Simulation summary

Crystal; Space group; Case; Functional; Remark; Result
monoclinic (P21/c) ZrO2 with Ge on 3.12% of the cation sites and uncompensated vacancies on 3.12% of the O sites; -; stress-free, one quasi-random Zr31GeO62 cell; GGA-PBEsol; not checked against measurements; energy above the polar orthorhombic phase (Pca2_1) -40.6 meV per formula unit
SiMe2Cl2 adsorbed on bare Ir(111); -; coverage 0.98 per nm², intact; rev-vdW-DF2; at best metastable, as a reacted form is lower in r2SCAN+rVV10; shortest bond from adsorbate Cl to surface Ir 2.67 angstrom
α-cristobalite SiO2(101) with 4.9 single silanols per nm²; -; band of the symmetric C-H stretch of CH3 bonded to O (2 modes per cell) at the reacting site after the step O-H* + SiPh(OMe)3 → O-SiPh(OMe)2* + MeOH, 1.6 nm² cell; GGA-PBEsol; "not checked against measurements; the product may have lower forms; rough, from few k-points"; IR band intensity per simulation cell (sum over both field directions parallel to the surface) 35 km/mol
Σ9 (114)[1-10] symmetric tilt grain boundary in diamond-cubic C; -; -; r²SCAN; "not checked against measurements; a lower structure may exist"; "grain-boundary energy, γ_GB 2.494 J m-2; grain-boundary free volume per unit area 0.30 angstrom"
amorphous InGaZnO4 generated with a cooling rate of 3 K/ps; -; "O atom (bonded to 1 In, 1 Ga and 2 Zn; 3.15 Å from the defect) at an O vacancy holding one H (charge -1; as H on metal; the missing O was bonded to 1 In, 1 Ga and 2 Zn; nearest metals Zn at 1.6 Å, Zn at 1.9 Å, Ga at 2.2 Å, In at 2.6 Å and Ga at 3.0 Å)"; r²SCAN; "not checked against measurements; a learned potential made the glass; metals trap two of the electrons, and in HSE06 such forms are almost never as stable as charge +1; without the cell's charged background, about 0.2 eV higher per unit of positive charge; with the core hole its sign may differ"; "O 1s XPS binding energy shift (initial-state approximation) referenced to the mean of all O sites in the defect-free film 0.17 eV; initial-state O 1s core-level shift (CLS) from the same atom's binding energy in the pristine structure 0.20 eV"
Cu; Fm-3m; interstitial Cl, under 1 bar of Cl2, if no compound forms; PBEsol on rescaled r2SCAN geometries; "not checked against measurements; the small cell strains the interstitial, raising its energy"; "log₁₀ c_eq (dissolved Cl atoms per host atom, T = 100 °C) -60.2; log₁₀ c_eq (dissolved Cl atoms per host atom, T = 400 °C) -35.4; log₁₀ c_eq (dissolved Cl atoms per host atom, T = 800 °C) -23.9"
Cl_O in amorphous In-Ga-Zn-O (In:Ga:Zn = 2:1:2); -; mean over sites, Fermi level at the conduction band minimum, against ½Cl2 and ½O2; HISS; "a learned potential made the glass; not checked against measurements"; ΔE_f (charge +1) 2.40 eV
5.8 HF/nm² adsorbed on fluorinated α-Al2O3(0001) with an initial bridging-F coverage of 15.3 nm⁻²; -; removal of one surface atom as H2O(g), 1.37 nm² cell; HSE06//r2SCAN+rVV10; "not checked against measurements; a rebuilt layer, which a real surface needn't reach; an upper bound"; minimum removal energy over the sites sampled, any ligands coming from the surface 1.39 eV
(431) twin boundary in θ-CuAl2; -; -; r2SCAN + Landauer transport; "this method missed its lab check on pure metals' clean boundaries; may include another fault beside the boundary"; "RA 1.31 fΩ m²; mean probability of electron backscattering at the interface 54.7 %; ballistic Landauer conductance per unit area 0.4179 ×10¹⁵ S/m²"
amorphous phase of In-Ga-Zn-O with 1:4:1 cation stoichiometry; -; "Ga atom (neighbours O at 1.79, 1.85, 1.87 and 2.00 Å; nearest metal Ga at 2.91 Å; 3.93 Å from the defect) at an O vacancy (charge +1; the missing O was bonded to 3 Ga; nearest metals Ga at 1.7 Å, Ga at 1.9 Å, Ga at 2.6 Å, Zn at 3.4 Å and Ga at 3.4 Å)"; LAK on r2SCAN geometries; "not checked against measurements; a learned potential made the glass; the isotropic part lacks core polarization; this form is never the stable one in HSE06"; "Ga-69 isotropic HFCC -31.0 MHz; smallest-magnitude principal value of the ⁶⁹Ga hyperfine tensor -30.4 MHz; ⁶⁹Ga hyperfine principal value (intermediate in magnitude) -30.9 MHz; ⁶⁹Ga HFC tensor principal value of greatest magnitude -31.8 MHz"
amorphous phase of In-Ga-Zn-O with 2:2:1 cation stoichiometry; -; O atom (bonded to 2 In and 1 Ga at 1.85 to 2.24 Å), defect-free, quenched sample 1; r²SCAN; "such values missed their lab check; a learned potential made the glass"; "¹⁷O NMR quadrupolar coupling parameter C_Q 4.90 MHz; asymmetry η_Q of the quadrupole coupling tensor 0.65"
CsCl-type YAu; -; r2SCAN structure; r2SCAN with spin–orbit coupling; -; mean Fermi velocity v_F 7.33 ×10⁵ m/s